rutile GeO2 in P42/mnm, F on O's site next to a vacancy of Ge, charge -3, atom: O with 2 Ge at 1.75 to 1.76 Å, 2.0 Å from the defect by PBEsol ΔSCF on r2SCAN geometries (remark: such values missed their lab check) → ΔBE(O 1s) vs. defect-free bulk -2.52 eV